At the HSE level, Br substituting for O in m-HfO2 (oxygen site having 3 hafnium neighbours, mean distance 2.08 Å, excess of spin-up over spin-down worth 1 μB at charge 0 and 0 μB at charge -1) (remark: such values missed their lab check) shows a relaxation energy (charge 0, from the geometry of charge -1) of 0.68 eV, a Huang Rhys factor (charge 0, from the geometry of charge -1) of 16, an effective phonon energy (charge 0, along the 0/-1 configuration coordinate) of 30 meV, a relaxation energy (charge -1, from the geometry of charge 0) of 0.54 eV, a Huang Rhys factor (charge -1, from the geometry of charge 0) of 13 and an effective phonon energy (charge -1, along the 0/-1 configuration coordinate) of 28 meV.